Calculated properties

[HSE06] orthorhombic MoPt₂ (Immm, no. 71): near-Fermi-level density of states (DOS, window half-width ≈ 0.2 eV) = 0.503 states/eV per atom, avg. Fermi velocity vF = 6.354 10⁵ m/s
[r2SCAN+rVV10] tetragonal CrPtRh₂ (P4/mmm, no. 123): near-Fermi-level density of states (DOS, window half-width ≈ 0.4 eV) = 1.026 states/eV per atom, electron spin polarization in an energy window around EF = 33.34 %, maximum local spin moment = 2.792 μB
[r2SCAN] FeCoNi3 (Cmcm), (110) surface, 13.8 Å film: total magnetic moment per atom = 1.4 μ_B/atom
[r2SCAN+rVV10] hexagonal Cr₂Mo (P6₃/mmc, no. 194), neutral chromium monovacancy (V_Cr) (12-fold site), 36-atom cell, Cr-rich growth conditions: defect formation enthalpy ΔHf = 1.8 eV
[HSE06] wolframite-type zinc tungsten oxide, substitutional sodium impurity at the tungsten site (Na_W), substituted fraction x = 1/4: theoretical widest gap in the density of states around EF = 2.402 eV, theoretical electronic gap between occupied and empty levels = 2.402 eV, net spin magnetization integrated over the cell = 5 μB, maximum local spin moment = 0.865 μB
[SCAN+rVV10] Sc4Y4As4BiSb3 (R3m) (remark: doubtful: it includes the strain energy of another functional's geometry): formation enthalpy = -1.4 eV/atom
[HSEsol+SOC] tetragonal AuMgZn₂ (I4̄m2, no. 119), (100) surface plane, 6.1 Å thick film (remark: doubtful): near-Fermi-level density of states (DOS, window half-width ≈ 0.2 eV) = 0.330 states/eV per atom
[HSE06] orthorhombic AlCaPt (Pbcm, no. 57) (remark: doubtful: it includes the strain energy of another functional's geometry): formation enthalpy = -1.0 eV/atom
[HISS] tetragonal chromous bromide (P4₂/mnm, no. 136), (001) surface plane, 3.7 Å thick film: maximum local spin moment = 3.584 μB
[MS-PBEl] orthorhombic Al₅As₈Ga₃ (Pmm2, no. 25): theoretical widest gap in the density of states around EF = 1.630 eV, theoretical electronic gap between occupied and empty levels = 1.630 eV
[PET-OMAD-S (machine-learned potential)] orthorhombic Sb₂SrZn (Pnma, no. 62): formation enthalpy = -0.6 eV/atom
[PBEsol] tetragonal Ge₂Ir₂La (P4/nmm, no. 129), (100) surface plane, 8.5 Å thick film: surface energy σ = 1.5 J m-2
[HSE06] monoclinic As₇Ga₆In (Cm, no. 8), substitutional bismuth impurity at the arsenic site (Bi_As) (site 5 of 7), substituted fraction x = 1/21 (remark: doubtful: it includes the strain energy of another functional's geometry): ΔE_sub = 1.2 eV
[rVV10] monoclinic Hf₂SeTe₃ (Pm, no. 6): near-Fermi-level density of states (DOS, window half-width ≈ 0.2 eV) = 0.194 states/eV per atom, Hill-averaged shear modulus GH = 19.20 GPa, polycrystalline Young's modulus (Hill) = 47.18 GPa, Poisson's ratio from the Hill-averaged bulk and shear moduli = 0.229
[PET-OMat-S+D3(BJ) (machine-learned potential)] monoclinic SSeZn₂ (Pm, no. 6), neutral sulfur monovacancy (V_S) (site 2 of 4), 32-atom supercell, elemental reference states: defect formation enthalpy ΔHf = 3.8 eV
[PBEsol] orthorhombic CdSe₃Te₂Zn₄ (Imm2, no. 44), (010) surface plane, 6.3 Å thick film: electron affinity = 3.9 eV
[HSE06] tetragonal Ag₄AlMg₃ (I4/mmm, no. 139), substitutional calcium impurity at the magnesium site (Ca_Mg) (14-fold site), substituted fraction x = 1/15: near-Fermi-level density of states (DOS, window half-width ≈ 0.4 eV) = 0.220 states/eV per atom
[r2SCAN] tetragonal Al₈Au (I4/mmm, no. 139), (001) surface plane, 8.0 Å thick film: surface energy σ = 1.1 J m-2
[HSE06] TiTa6Nb2 (P-3m1), (11-20) surface, 6.9 Å film: near-Fermi-level density of states (DOS, window half-width ≈ 0.2 eV) = 0.947 states/eV per atom
[r2SCAN] BaPt4In6 (I-42m), (001) surface, 5.0 Å film: work function = 4.1 eV
[PBEsol] Ca2RhF8 (C2/m), (100) surface, 9.0 Å film: near-Fermi-level density of states (DOS, window half-width ≈ 0.2 eV) = 0.476 states/eV per atom, electron spin polarization in an energy window around EF = -99.72 %, maximum local spin moment = 0.545 μB
[HSE06] trigonal Al₂Cs₂O₇Sb₂ (P3̄m1, no. 164), (101̄1) surface plane, 8.7 Å thick film: ionisation energy = 5.1 eV
[r2SCAN] monoclinic CoCu₃Pt (Cm, no. 8): a-axis lattice constant = 4.526 Å, cell length b = 2.611 Å, c = 10.64 Å, crystal density = 11.87 g/cc, nearest-neighbor distance averaged over all atoms = 2.539 Å, average distance from Pt to its 12 nearest neighbors = 2.649 Å
[HSE06] monoclinic Ag₂Au₄Li₃ (C2/m, no. 12): V/N = 16 Å³/atom
[r2SCAN-L] orthorhombic Mo₁₄NbTi (Cmmm, no. 65), neutral molybdenum monovacancy (V_Mo) (site 6 of 6), 32-atom supercell, elemental reference states (remark: doubtful: it includes the strain energy of another functional's geometry): defect formation enthalpy ΔHf = 3.1 eV
[PBEsol] orthorhombic Cl₃Li₂Tl (Immm, no. 71), (010) surface plane, 7.7 Å thick film: ionisation energy = 6.2 eV
[r2SCAN+SOC] LaPdZn2Si (Imm2), (010) surface, 8.6 Å film: theoretical E_gap = 0.0 eV
[r2SCAN] tetragonal Cl₂Cs₂F₄Rh (I4/mmm, no. 139), (100) surface plane, 10.4 Å thick film: maximum local spin moment = 0.664 μB
[r2SCAN+D3(BJ)] orthorhombic BaO₇Te₂Zn (Ama2, no. 40), substitutional iodine impurity at the tellurium site (I_Te) (6-fold site), substituted fraction x = 1/8: net spin magnetization integrated over the cell = 1 μB, maximum local spin moment = 0.184 μB
[LDA] tetragonal InSbSn₂ (I4̄2d, no. 122), (110) surface plane, 9.3 Å thick film (remark: doubtful: the k-mesh, or the interpolation on it, may be too coarse): work function = 4.3 eV
[HISS] tetragonal CaGa₆Ni (P4/mmm, no. 123): near-Fermi-level density of states (DOS, window half-width ≈ 0.4 eV) = 0.215 states/eV per atom
[LDA] orthorhombic Si₈Ti₇V (Pmmm, no. 47): near-Fermi-level density of states (DOS, window half-width ≈ 0.4 eV) = 0.637 states/eV per atom